Sn₂Si₄C₃Ge₃ (Cm) (+2.4% biaxial strain in the (010) plane) was studied in GGA-PBEsol, where its volume equals 17.2 Å³/atom. Hg₄SeSTe₂ (P4/mmm) was studied in PET-OMat-S (machine-learned potential) (remark: without LO-TO splitting), where its highest Γ-point phonon frequency equals 139 cm^-1. wurtzite zinc selenide (P6₃mc) (+3% biaxial strain in the (0001) plane) was studied in GGA-PBEsol, where its total energy per atom referenced to zero strain equals 15.10 meV per atom and its half-trace of the in-plane stress tensor (compression negative) equals 3.558 GPa. Within DFT-LDA, CoReP (Pnma) is found to have a calculated VBM–CBM gap of 0.00 eV. Within EAM (force field), AgFe (P4/mmm) (remark: without LO-TO splitting) is found to have a highest Γ-point phonon frequency of 222 cm^-1. Within GGA-PBEsol, MnLi₂Cl₄ (Fmmm) (-1.5% biaxial strain in the (001) plane) is found to have a net magnetic moment μ of 0.00 μ_B/atom. Co3GaSnS2 (R-3m) was studied in PET-OMat-S (machine-learned potential), where its volume equals 14.9 Å³/atom. NiPtSi (Amm2) was studied in GGA-PBEsol, where its formation energy equals -0.64 eV/atom.